Simulation summary

When ZnMgO2 (P4/mmm, No. 123) (+2.4% (001) biaxial strain) is calculated with PBEsol on HSE06 bands + spin-orbit coupling (remark: doubtful), the μn (directional avg., T = 300 K) is 245.6 cm2/V·s, the electron mobility μn (avg. in strained plane, T = 300 K) is 244.6 cm2/V·s and the electron drift mobility at 300 K, perpendicular to the strain plane is 247.6 cm2/V·s.

We ran RPBE on GaScN2 (P3m1, No. 156) (-1.5% (0001) biaxial strain) and found that its energy relative to the unstrained structure is 4.668 meV/atom and its mean biaxial stress (tension positive) is -3.700 GPa.

When InAg (P-6m2, No. 187) is calculated with r2SCAN meta-GGA, the near-Fermi-level density of states (DOS, window half-width ≈ 0.2 eV) is 0.261 states/eV per atom, the mean magnitude of the group velocity on the Fermi surface is 12.17 10⁵ m/s, the direction-averaged Drude plasma frequency is 7.572 eV, the in-plane Drude plasma frequency is 7.645 eV, the c-axis Drude plasma frequency is 7.424 eV and the ρ0λ averaged over transport directions is 11.50 10⁻¹⁶ Ω m².

We ran DFT (PBEsol) on CdTi3N (Pm-3m, No. 221) and found that its near-Fermi-level density of states (DOS, window half-width ≈ 0.2 eV) is 0.816 states/eV per atom, its GH is 88.83 GPa, its VRH-averaged elastic modulus E is 227.0 GPa, its single-crystal elastic constant C11 is 298.6 GPa, its single-crystal elastic constant C12 is 105.8 GPa and its single-crystal elastic constant C44 is 84.12 GPa.

When potassium tetrafluoropalladate(II) (K2PdF4) (P4/mmm, No. 123) is calculated with DFT (PBE) (remark: doubtful), the hole effective mass (harmonic mean over directions) is 1.478 m0.

When ZrHf2C2N (I4mm, No. 107) is calculated with rev-vdW-DF2, the near-Fermi-level density of states (DOS, window half-width ≈ 0.2 eV) is 0.201 states/eV per atom.

We ran DFT (PBEsol) on AlB2-type titanium diboride (P6/mmm, No. 191) (+2% (0001) biaxial strain) and found that its near-Fermi-level density of states (DOS, window half-width ≈ 0.2 eV) is 0.125 states/eV per atom, its direction-averaged Drude plasma frequency is 3.207 eV, its in-plane Drude plasma frequency is 3.228 eV, its ρ0λ averaged over transport directions is 28.09 10⁻¹⁶ Ω m², its ab-plane ρ × λ is 27.82 10⁻¹⁶ Ω m² and its ρλ figure of merit for c-axis transport is 28.64 10⁻¹⁶ Ω m².

When fcc zirconium is calculated with r2SCAN meta-GGA, the electron-phonon resistivity at 300 K is 34.6 μΩ cm. In experiments on Zr (hexagonal, P63/mmc), the resistivity is 40 μΩ cm (273 K).

We ran DFT (PBE) on WTaC (P3m1, No. 156) and found that its near-Fermi-level density of states (DOS, window half-width ≈ 0.2 eV) is 0.337 states/eV per atom, its mean magnitude of the group velocity on the Fermi surface is 6.583 10⁵ m/s, its direction-averaged Drude plasma frequency is 5.631 eV, its in-plane Drude plasma frequency is 5.411 eV, its c-axis Drude plasma frequency is 6.047 eV and its ρ0λ averaged over transport directions is 11.14 10⁻¹⁶ Ω m².

When gallium (Ga) (Cmce, No. 64) is calculated with DFT (PBEsol), the maximum first-shell bond length around gallium is 2.771 Å.

We ran revPBE on B1 scandium monoselenide and found that its near-Fermi-level density of states (DOS, window half-width ≈ 0.4 eV) is 0.585 states/eV per atom.

We ran DFT (PBEsol) on TiTa2C3 (Immm, No. 71) and found that its atomic volume is 10.6 Å³ per atom.